Q: What does HSE06+D3(BJ) give for SnClBr<sub>3</sub> (No. 9)?
A: The formation energy is -0.95 eV atom⁻¹.

Q: What does rMS-RPBEl give for Ti<sub>2</sub>GaC (No. 160)?
A: The formation energy is -0.79 eV atom⁻¹.

Task: estimate the OFR2 result for Ga4AlAsSb4 (R3m) (remark: doubtful: it includes the strain energy of another functional's geometry).
Answer: formation energy -0.21 eV atom⁻¹

Task: estimate the HSE06 result for In<sub>3</sub>AsSb<sub>2</sub> (No. 115) (remark: doubtful: it includes the strain energy of another functional's geometry).
Answer: formation energy -0.25 eV atom⁻¹

Q: What does rVV10 give for TaZr<sub>3</sub> (No. 25) (remark: doubtful: it includes the strain energy of another functional's geometry)?
A: The formation energy is 0.15 eV atom⁻¹.

Q: What does PBEsol give for SrSnS3 (Pnma)?
A: The formation energy is -1.09 eV atom⁻¹.

Q: What does LDA give for Zr<sub>6</sub>Ni<sub>2</sub>ON (No. 12) (remark: doubtful: it includes the strain energy of another functional's geometry)?
A: The formation energy is -1.32 eV atom⁻¹.

Task: estimate the SevenNet-0 (machine-learned potential) result for Fe<sub>4</sub>HfSi<sub>3</sub> (No. 123).
Answer: formation energy -0.52 eV atom⁻¹

Q: What does r²SCAN+D3(BJ) give for Sb<sub>6</sub>WO<sub>12</sub> (No. 148)?
A: The formation energy is -1.59 eV atom⁻¹.

Task: estimate the r²SCAN+rVV10 result for YBiO2I2 (P4mm).
Answer: formation energy -2.22 eV atom⁻¹

Task: estimate the r2SCAN result for PtPd5GeSi2 (Amm2).
Answer: formation energy -0.63 eV atom⁻¹

Task: estimate the LDA result for AlZnSn (No. 186).
Answer: formation energy 0.16 eV atom⁻¹